First-principles data

compound; system; functional; remark; Arrhenius activation energy of desorption of the gaseous product (250 °C) [eV]; log10 of the rate constant of desorption of the gaseous product in s⁻¹ (250 °C)
non-crystalline HfO2 with an areal fluorine density of 6.7 atoms nm⁻²; reaction F* + HfCl4 → Cl* + HfFCl3, in-plane cell area 1.19 nm², pressure of the gas 10 Pa; transition-state theory on optB88-vdW//r²SCAN+rVV10; "not checked against measurements; one patch of a glass that a learned potential made; the slab has a lower form"; 1.49; 3.9
amorphous SiO2 surface bearing 4.1 OH groups per nm²; "reaction C8H11O2Si* + H2O → C8H12O3Si + H* at a full inhibitor layer of trimethoxy(phenyl)silane (bound by SiPh(OMe)3 + H* → SiC8H11O2* + CH4O; 2.1 per nm²), in-plane cell area 1.45 nm², pressure of the gas 10 Pa"; transition-state theory on rev-vdW-DF2//r²SCAN+rVV10; "r2SCAN+rVV10 missed its lab check on layers' densities and losses; one patch of a glass that a learned potential made; the slab has a lower form"; 0.71; 12.1